Simulation summary

| Formula | Space group | Functional | Bader partial charge averaged over Zr sites [e] | Bader partial charge averaged over Ta sites [e] | Bader partial charge averaged over Se sites [e] |
|---|---|---|---|---|---|
| TaZrSe4 | P2/m, no. 10 | r2SCAN+rVV10 | 1.93 | 1.79 | -0.93 |